Simulation summary

PBE0 predicts that Y on Hf's site next to interstitial Li in monoclinic HfO2 (P21/c) (remark: some electrons of Y_Hf–Li_i(-2) may be the host's own) has a metastable transition level above valence band (-1/-2) of 6.01 eV.
r2SCAN gives a Si–Mg defect pair (Si_Hf–Mg_Hf) in ordered Hf0.5Zr0.5O2 (Pc, #7) (atomically ordered alloy) (remark: some electrons of Mg_Hf–Si_Hf(-4) may be the host's own; Mg_Hf–Si_Hf(-4) may not be converged) a metastable transition level above valence band (-3/-4) of 4.51 eV.
HSE06 predicts that a vacancy–B defect pair (Va_N–B_Ga) in GaN has a metastable transition level above valence band (+3/+2) of 0.87 eV, a metastable transition level below conduction band (+3/+2) of 2.33 eV, a metastable transition level above valence band (+2/+1) of 0.61 eV and a metastable transition level below conduction band (+2/+1) of 2.59 eV.
r2SCAN gives a Ca–C defect pair (Ca_Zr–C_O) in monoclinic ZrO2 (P21/c, #14) (remark: the host may rearrange around C_O–Ca_Zr(+2)) a metastable transition level above valence band (+3/+2) of 1.33 eV.